| crystal | space group | system | method | remark | result |
|---|---|---|---|---|---|
| CCHOH* fragmentation step giving CHC* + OH* on an Ru(0001) slab | - | - | harmonic transition-state theory on rev-vdW-DF2 | this method missed its lab check on barriers | 200 °C forward rate constant, log10(k/s⁻¹) 6.5; 300 °C forward rate constant, log10(k/s⁻¹) 7.6; 400 °C forward rate constant, log10(k/s⁻¹) 8.4; base-10 logarithm of the per-site reverse rate constant in s⁻¹ at 300 °C and unit coverages 2.2 |
| monoclinic HfO2 | - | substitutional titanium impurity at the hafnium site, N↑ − N↓ equivalent to 0 μB at q = 0 and 1 μB at q = -1 | r2SCAN | such barriers missed their lab check, and real ones can be far lower | nonradiative electron capture barrier in the Marcus approximation, charge state 0 before capture 0.04 eV |
| beta-Si3N4 | - | nitrogen vacancy, lowest-energy configuration for each charge state | HSE06 | the supercell may bias an open shell's anisotropy; not checked against measurements | CTL (+1/0) referenced to the valence band edge, cell volume changed hydrostatically by -1.5% 2.864 eV; CTL (+1/0) referenced to the valence band edge, cell volume changed hydrostatically by +1.5% 2.835 eV; CTL (+1/0) referenced to the valence band edge, +2% in-plane biaxial strain on (001) 2.791 eV; thermodynamic transition level (+1/0) relative to the valence band maximum, uniaxial stress along [100] giving -1% strain, energetically preferred orientation 2.752 eV |
| boron-doped wurtzite Al0.67Sc0.33N (12.5% of cation sites) | - | no applied stress, one quasirandom Al26Sc16B6N48 supercell, single-domain homogeneous reversal by way of the h-BN-type structure | LDA | - | ½ΔP on switching, c-axis component 98.8 μC/cm2 |
| amorphous SiO2 with 4.1 OH per 100 Å² of surface | - | HfCl4 adsorbed, lateral cell area: 1.45 nm² | transition-state theory on HSE06-D3(BJ)//r²SCAN+rVV10 | not checked against measurements; one patch of a glass that a learned potential made; the slab has a lower form | Arrhenius activation energy of molecular desorption at 250 °C 1.25 eV; log10(k_des/s⁻¹) for molecular desorption at 150 °C 2.5; log10(k_des/s⁻¹) for molecular desorption at 250 °C 5.4; log10(k_des/s⁻¹) for molecular desorption at 350 °C 7.3; log10(k_des/s⁻¹) for molecular desorption at 450 °C 8.7 |
| reaction Rh(acac)(CO)2* + O* → Rh(CO)2* + CH3C(O)2CHC(CH3)O* on Rh(111) precovered with 7.6 O per nm² | - | 1.57 nm² cell, acac: acetylacetonate | harmonic transition-state theory on rev-vdW-DF2 | this method missed its lab check on clean surfaces' barriers; the layer rearranges into a higher form than its reference, and a lower one may exist; the search may have missed a lower arrangement of the layer; the barrier may be too low, as DFT didn't follow the whole path; DFT didn't follow the whole path; may be too fast, as any rise to the separated fragments isn't counted | log10 of the forward rate constant in s⁻¹ at 200 °C, per site at unit coverages -8.4; log10 of the forward rate constant in s⁻¹ at 300 °C, per site at unit coverages -4.6; log10 of the forward rate constant in s⁻¹ at 400 °C, per site at unit coverages -1.9 |
| Ga2O3 | C2/m, no. 12 | [001](100) slip, cut between planes with d = 1.82 Å, axes chosen so that a > c > b | LDA on r²SCAN geometries | not checked against measurements | γ_us (normal relaxation only) 1639 mJ/m² |
| TiO2 (rutile) | - | P21/c film in (101) orientation, strained -2% along both in-plane directions | LDA | not checked against measurements | deformation energy vs. the unstressed lattice 31.1 meV per formula unit; mean in-plane stress σ_∥ (tension positive) -8.5 GPa |
| reactant complex of the gas-phase reaction Al(CH3CH(CH3)O)(CH3)2 + Si(OH)(NH2)3 → Al(OSi(NH2)3)(CH3)2 + CH3CH(CH3)OH | - | singlet; second reactant: a molecular model of a silanol on nitride; surface modeled: silicon nitride | PBE0-D3(BJ)//ωB97X-D3(BJ) | not checked against measurements | enthalpy change from the free reactants at 298 K -135.0 kJ/mol |
| Si(100)-(2×1):H with one H on each dimer atom | - | etch step H2O2(g) → H2O (near the surface, with no covalent bond to it) + O (on the site's own Si and its neighbour Si), with the surface's Si-Si parted (the first reaction of H2O2 near the Si-Si back bond of (*O)(*Si)(*SiH)SiH; O inserted in one of its back bonds), lateral cell area of 1.18 nm² | RPBE//r²SCAN+rVV10 | not checked against measurements | pre-reaction adsorption energy, negative for a bound state 0.08 eV; reaction energy from the separated reactants to the product -4.88 eV |
| ZnSe | - | substitutional gold impurity at the zinc site | HSE06 | a charge may not be stable | 0–0 transition energy for electron capture starting from charge state 0 1.62 eV; E_rel (e⁻ capture at q = 0) 0.21 eV; ⟨ħω⟩ (e⁻ capture, initial q = 0) 25 meV; HR factor S, lower limit (e⁻ capture, charge state 0) 8.3; classical activation energy for non-radiative electron capture by a centre of charge 0 2.39 eV; vertical emission energy for radiative electron capture by the 0 state 1.41 eV |
| gas-phase dissociation CH2=C=CH2 → CH2C≡CH + H | - | parent molecule: allene | PBE0-D3(BJ)//ωB97X-D3(BJ) | not checked against measurements | BDE(0 K) 3.76 eV |
| bcc W/fcc Rh heterointerface with W(110) ∥ Rh(111) as the contact planes | - | bottom-up sequence, lattice matching 5:6 (surface cells), largest strain 1.9%, in-plane rotation of close-packed rows 19° per successive crystal | PBEsol | the same calculation in r2SCAN missed its lab check; an idealized interface; a lower structure may exist | W_a for Rh over W 5.49 J/m2 |
| vapor-phase ligand metathesis of CuI with SiH2Cl2 giving CuCl and SiH2ClI | - | - | ωB97X-D3(BJ) | - | r(Cu–Cl) for the bond formed in the first product 2.08 Å; Mayer bond order between the newly bonded Cu and Cl atoms in the first product 0.94; Hirshfeld atomic charge of copper in product 1 0.42 e; new Si–I bond length in the second product 2.41 Å; Si-I Mayer BO (bond formed, product 2) 1.18; q_Hirshfeld(Si) in product 2 0.30 e |
| amorphous In-Ga-Zn oxide (In:Ga:Zn = 3:1:2) | - | Zn atom (bonded to 4 O; 3.60 Å from the defect) at interstitial H (charge +1; as a hydroxyl; nearest metals Zn at 2.3 Å, Zn at 2.3 Å, In at 2.6 Å, In at 2.9 Å and In at 3.0 Å) | r2SCAN | such values missed their lab check; a learned potential made the glass | C_Q (e²qQ/h) of ⁶⁷Zn 22.6 MHz; EFG asymmetry parameter η 0.64 |
| InGaZnO4 | P2/m, no. 10 | oxygen vacancy complexed with a substitutional tin impurity at the gallium site, Ga and Zn ordered in rows, charge +1, on the O site with 2 Ga at 1.88 to 2.15 Å and 2 Zn at 1.97 Å, atom: O with 1 Ga at 1.86 Å, 2 Zn at 2.01 to 2.02 Å and 1 Sn at 2.25 Å, 2.3 Å from the defect | PBEsol ΔSCF on r²SCAN geometries | such values missed their lab check | O 1s BE shift referenced to the same crystallographic site in the pristine host 0.55 eV; ΔE_B(O 1s) relative to the perfect-crystal O site average 0.65 eV |
| 7.5 O atoms per nm² between two MnP-type PtSi(010) crystals | - | written bottom/top, parallel close-packed rows | r2SCAN | this method missed its lab check; an idealized interface; the parted faces rebuild; a lower structure may exist | work of separation for the easiest cleavage plane 1.37 J/m2 |
| wurtzite Al0.75Sc0.25N with B on 2.08% of the cation sites | - | stress-free, one quasi-random Al35Sc12BN48 cell, uniform polarization reversal through the layered hexagonal structure | PBEsol | not checked against measurements | transition-state energy for polarization switching, relative to the initial polar state 88.9 meV per formula unit; energy of the switched state referenced to the as-built state, dopants staying on the same sites 0.5 meV per formula unit |
| the reaction Rh(acac)* + H* → Rh* + Hacac* on Al/Rh-terminated RhAl(110) | - | Hacac: acetylacetone (enol), acac: acetylacetonate | RPBE//rev-vdW-DF2 | a much lower path may exist; an earlier saddle may be higher | activation energy relative to the separately adsorbed reactants 1.20 eV |
| MoF5 adsorbed on Mo/Si-terminated tetragonal MoSi2(110) | - | - | rev-vdW-DF2 | this method missed its lab check | adsorption energy (negative values indicate binding) -3.50 eV; formation energy, ΔE_form, using solid Mo, HF gas and H2 gas as references -4.12 eV |
| dissociation of adsorbed CH3CH2CH2 into adsorbed CH3CH2CH and H on the Co/Si-terminated CoSi(100) surface | - | - | RPBE//rev-vdW-DF2 | - | E_TS − E_IS, with the adsorbed reactant as initial state 0.60 eV |
| bare C54-phase TiSi2(001) | - | reaction hexyne → C6H9* + H* (by C-H scission; hexyne = 3-hexyne), lateral cell area: 1.57 nm² | rev-vdW-DF2//r²SCAN+rVV10 | r2SCAN+rVV10 missed its lab check on barriers; the adsorbed molecule has a nearly broken bond; the slab has a lower form | activation energy E_a referenced to the adsorbed state 0.62 eV |
| 4H-SiC | - | hydrogen in an interstitial position complexed with a silicon-on-carbon antisite, 4H polytype, charge 0, spin 1/2, on the hexagonal site of C, about Cs symmetry, nucleus: C with 4 Si at 1.87 to 1.89 Å, 3.61 Å from the atom with the most spin | HSE06 | this charge is never the stable one | ¹³C Fermi contact term a 40.6 MHz; anisotropic ¹³C HFC A_aniso (A∥ = A_iso + 2A_aniso) 4.07 MHz; Voronoi spin population of the atom 0.044 electrons; site-projected net spin of s character (PAW sphere) 0.006 electrons; N_p↑ − N_p↓ in the atom's PAW sphere 0.022 electrons |
| the reaction Al(CH3CH(CH3)O)(C2H5)* → Al(C2H5)* + CH3CH(CH3)O* on Al-terminated Al3Ti(110) | - | - | rev-vdW-DF2 | this method missed its lab check; the saddle has no imaginary mode on a rigid slab | E_TS − E_IS, with the adsorbed reactant as initial state 0.51 eV |